Calculated properties

HSE gives interstitial Pt in alpha-quartz SiO2 (P3221) (net spin 0 μB at charge 0 and 1 μB at charge -1) (remark: one charge is never the lowest (negative U); one vibration describes it poorly; from an extrapolated curve; such values missed their lab check) a mean number of phonons emitted (Huang–Rhys factor) on relaxing in charge state -1 from the charge 0 geometry of 160. r²SCAN gives interstitial C in β-Ga2O3 (C2/m) (charge +2, C1 symmetry, atom: the defect's C, with 2 O and 1 Ga as neighbours) an Einstein wavenumber ν̃_E in the stiffest direction with the remaining atoms held fixed of 1214 1/cm, an Einstein-oscillator wavenumber ν̃_E for one atom vibrating along its second-stiffest axis in an otherwise rigid lattice of 1096 1/cm and an Einstein-oscillator wavenumber ν̃_E for one atom vibrating along its axis of smallest force constant in an otherwise rigid lattice of 457 1/cm. PBEsol on HSE06 geometries predicts that a defect pair of a substitutional B dopant and a substitutional Au dopant in Si (charge +1, spin 1/2, about C3v symmetry, nucleus: B with 3 Si at 2.06 Å and 1 Au at 2.23 Å, part of the defect and with the most spin) (remark: sensitive to the k-mesh) has a ¹¹B Fermi contact term A_iso of 13.9 MHz, a b(¹¹B) (A∥ = a + 2b) of 11.6 MHz, a boron-11 quadrupole coupling constant (QCC) of 0.44 MHz and an atomic spin population (Voronoi partitioning) of 0.195 electrons. ωB97M-V//PBE0-D3(BJ) predicts that the gas-phase reaction Ti(OEt)4 + H2 → TiH(OEt)3 + EtOH (remark: not checked against measurements) has a Δ‡H (one step, 298 K, from separated reactants) of 138.2 kJ/mol, an activation Gibbs energy ΔG‡ at 298 K and 1 bar for a single step, with separated reactants as the zero of energy of 179 kJ/mol, an activation Gibbs energy ΔG‡ at 500 K and 1 bar for a single step, with separated reactants as the zero of energy of 205 kJ/mol and an activation Gibbs energy ΔG‡ at 700 K and 1 bar for a single step, with separated reactants as the zero of energy of 232 kJ/mol.